DFT results

1. gas-phase reaction MnCl → Mn + Cl: a collision-limit estimate on r2SCAN-D4//PBE0-D3(BJ) (remark: not checked against measurements) log10 of an upper bound on the high-pressure rate constant in s⁻¹ at 200 °C -29.7, log10 of an upper bound on the high-pressure rate constant in s⁻¹ at 300 °C -22.0, log10 of an upper bound on the high-pressure rate constant in s⁻¹ at 400 °C -16.6
2. gas-phase reaction YCp3(OMe2) → YCp3 + Me2O: a collision-limit estimate on PBE0-D3(BJ) (remark: not checked against measurements; at the collision or kT/h limit) log10 of an upper bound on the high-pressure rate constant in s⁻¹ at 200 °C 13.0, log10 of an upper bound on the high-pressure rate constant in s⁻¹ at 300 °C 13.1
3. the gas-phase reaction B(NMe2)(OiPr)2 → B(OiPr)2 + NMe2: a collision-limit estimate on ωB97M-V//PBE0-D3(BJ) (remark: not checked against measurements) log10 of an upper bound on the high-pressure rate constant in s⁻¹ at 200 °C -32.2, log10 of an upper bound on the high-pressure rate constant in s⁻¹ at 300 °C -23.0, log10 of an upper bound on the high-pressure rate constant in s⁻¹ at 400 °C -16.5
4. gas-phase reaction W(CO)5(PMe3) → W(CO)5 + PMe3: a collision-limit estimate on ωB97M-V//PBE0-D3(BJ) (remark: not checked against measurements) log10 of an upper bound on the high-pressure rate constant in s⁻¹ at 200 °C -5.9, log10 of an upper bound on the high-pressure rate constant in s⁻¹ at 300 °C -1.6, log10 of an upper bound on the high-pressure rate constant in s⁻¹ at 400 °C 1.3
5. the gas-phase reaction MoF2Cl3 → MoFCl3 + F: a collision-limit estimate on ωB97M-V//PBE0-D3(BJ) (remark: not checked against measurements) log10 of an upper bound on the high-pressure rate constant in s⁻¹ at 200 °C -19.2, log10 of an upper bound on the high-pressure rate constant in s⁻¹ at 300 °C -12.8, log10 of an upper bound on the high-pressure rate constant in s⁻¹ at 400 °C -8.4
6. gas-phase reaction Ru(CO)4(PH3) → Ru(CO)4 + PH3: a collision-limit estimate on CCSD(T)//PBE0-D3(BJ) (remark: not checked against measurements) log10 of an upper bound on the high-pressure rate constant in s⁻¹ at 200 °C 4.4, log10 of an upper bound on the high-pressure rate constant in s⁻¹ at 300 °C 6.7, log10 of an upper bound on the high-pressure rate constant in s⁻¹ at 400 °C 8.3
7. gas-phase reaction SiCpF3 → SiCpF2 + F: a collision-limit estimate on CCSD(T)//PBE0-D3(BJ) (remark: not checked against measurements) log10 of an upper bound on the high-pressure rate constant in s⁻¹ at 200 °C -57.4, log10 of an upper bound on the high-pressure rate constant in s⁻¹ at 300 °C -44.3, log10 of an upper bound on the high-pressure rate constant in s⁻¹ at 400 °C -35.1
8. gas-phase reaction Hf(CF3)(OMe)3 → Hf(CF3)(OMe)2 + OMe: a collision-limit estimate on ωB97M(2)//PBE0-D3(BJ) (remark: not checked against measurements; a species has a lower, rearranged form) log10 of an upper bound on the high-pressure rate constant in s⁻¹ at 200 °C -37.6, log10 of an upper bound on the high-pressure rate constant in s⁻¹ at 300 °C -27.4, log10 of an upper bound on the high-pressure rate constant in s⁻¹ at 400 °C -20.3
9. gas-phase reaction MoOBr4 → MoBr4 + O: a collision-limit estimate on r2SCAN-D4//PBE0-D3(BJ) (remark: not checked against measurements) log10 of an upper bound on the high-pressure rate constant in s⁻¹ at 200 °C -35.2, log10 of an upper bound on the high-pressure rate constant in s⁻¹ at 300 °C -26.1, log10 of an upper bound on the high-pressure rate constant in s⁻¹ at 400 °C -19.7
10. gas-phase reaction InH2Et → InHEt + H: a collision-limit estimate on ωB97M(2)//PBE0-D3(BJ) (remark: not checked against measurements) log10 of an upper bound on the high-pressure rate constant in s⁻¹ at 200 °C -16.3, log10 of an upper bound on the high-pressure rate constant in s⁻¹ at 300 °C -10.6, log10 of an upper bound on the high-pressure rate constant in s⁻¹ at 400 °C -6.5
11. gas-phase reaction GaH2(NMe2) → GaH2 + NMe2: a collision-limit estimate on ωB97M-V//PBE0-D3(BJ) (remark: not checked against measurements) log10 of an upper bound on the high-pressure rate constant in s⁻¹ at 200 °C -17.7, log10 of an upper bound on the high-pressure rate constant in s⁻¹ at 300 °C -11.4, log10 of an upper bound on the high-pressure rate constant in s⁻¹ at 400 °C -6.9
12. gas-phase reaction Ga(CH2Ph)Cl2 → GaCl2 + CH2Ph: a collision-limit estimate on PBE0-D3(BJ) (remark: not checked against measurements) log10 of an upper bound on the high-pressure rate constant in s⁻¹ at 200 °C -8.2, log10 of an upper bound on the high-pressure rate constant in s⁻¹ at 300 °C -3.4, log10 of an upper bound on the high-pressure rate constant in s⁻¹ at 400 °C 0.0
13. gas-phase reaction Rh(allyl)(CO)2 → Rh(allyl)(CO) + CO: a collision-limit estimate on PBE0-D3(BJ) (remark: not checked against measurements) log10 of an upper bound on the high-pressure rate constant in s⁻¹ at 200 °C -3.8, log10 of an upper bound on the high-pressure rate constant in s⁻¹ at 300 °C 0.0, log10 of an upper bound on the high-pressure rate constant in s⁻¹ at 400 °C 2.7
14. gas-phase reaction HfCp2I2 → HfCp2I + I: a collision-limit estimate on ωB97M-V//PBE0-D3(BJ) (remark: not checked against measurements) log10 of an upper bound on the high-pressure rate constant in s⁻¹ at 200 °C -15.5, log10 of an upper bound on the high-pressure rate constant in s⁻¹ at 300 °C -9.9, log10 of an upper bound on the high-pressure rate constant in s⁻¹ at 400 °C -5.9
15. gas-phase reaction AsCl2(NEt2) → AsCl2 + NEt2: a collision-limit estimate on PBE0-D3(BJ) (remark: not checked against measurements) log10 of an upper bound on the high-pressure rate constant in s⁻¹ at 200 °C -6.4, log10 of an upper bound on the high-pressure rate constant in s⁻¹ at 300 °C -1.8, log10 of an upper bound on the high-pressure rate constant in s⁻¹ at 400 °C 1.4
16. gas-phase reaction LaCl2(OtBu) → LaCl2 + OtBu: a collision-limit estimate on r2SCAN-D4//PBE0-D3(BJ) (remark: not checked against measurements) log10 of an upper bound on the high-pressure rate constant in s⁻¹ at 200 °C -34.1, log10 of an upper bound on the high-pressure rate constant in s⁻¹ at 300 °C -24.8, log10 of an upper bound on the high-pressure rate constant in s⁻¹ at 400 °C -18.3